According to DFT-HSE06, N vacancy close to the GaN(0001)/Al2O3 interface (0.9 Å deep in GaN from interface 2, the N-polar (000-1) face of GaN in contact with Al2O3, coordinated by 1 Al and 3 Ga) (remark: one site in one model; this method missed its lab check) has an isotropic Ga-69 hyperfine coupling constant of the atom with the largest spin density, charge state +2 of 185.2 MHz.

According to DFT-r2SCAN, Ag on Si's site in β-Si3N4 in P63/m (net spin 1 μB at charge -2 and 0 μB at charge -3) (remark: this method missed its lab check) has an E(2-/3-) - E_VBM of 2.72 eV and an E_CBM - E(2-/3-) of 2.27 eV.

At the DFT-PBEsol level, H_i in a supercell of a-HfO2 between TiN(001) electrode slabs with an added 5.2 O per nm² (d = 2.4 Å from the electrode's outermost plane, interface 1, 8.6×10¹³ cm^-2) (remark: one site in one model; not checked against measurements) shows an E_f(E_F,electrode) relative to molecular H2 of -0.64 eV.

At the r²SCAN+rVV10 level, one NH3 molecule in amorphous SiOCN with 11% H (modelled as Si40O40N18C10H14) (at one cell's lowest site, centred 2.25 Å from the nearest atom of the undisturbed glass, closest contact H to O 2.10 Å, at rest) (remark: the glass is a bond-switching model) shows a largest harmonic wavenumber of the guest species with the host immobilized of 3540 cm-1, a guest harm. vib. freq. (2nd highest, glass fixed) of 3510 cm-1, a 3rd highest harmonic frequency from the guest-only partial Hessian of 3410 cm-1, a 4th highest harmonic normal-mode frequency of the gas species with the glass network fixed of 1660 cm-1, a 5th highest harmonic normal-mode frequency of the gas species with the glass network fixed of 1640 cm-1 and a 6th highest harmonic normal-mode frequency of the gas species with the glass network fixed of 1140 cm-1.

At the RPBE//rev-vdW-DF2 level, the reaction dmap* → CH3N(CH3)CH2C(CH3)O* + H* on Cu(111) (dmap: 1-dimethylamino-2-propoxide) (remark: not checked against measurements) shows a reaction energy for separately adsorbed reactants and products of 0.42 eV.

According to r²SCAN+rVV10, a C atom (bonded to H and 2 C; C-C 1.39 Å) of intact adsorbed pyridine on clean (10-10) surface of AlN (surface coverage 1.08 nm⁻²) has a bond length d(C-H) of 1.08 angstrom and a vertical offset Δz from the highest non-H atom of the pre-adsorption surface of 4.8 angstrom.

At the ωB97M-V//ωB97X-D3(BJ) level, gaseous SiMe2(NH2)2 (name: diaminodimethylsilane) (remark: not checked against measurements) shows a VIE of 9.18 eV and an ionization energy (adiabatic) of 8.48 eV.

According to DFT-r2SCAN, a freestanding NW (wire axis ∥ [111], D = 0.61 nm) of W in Im-3m (5-atom repeat unit) (remark: this method missed its lab check on elements' work functions) has a work function Φ of 4.30 eV.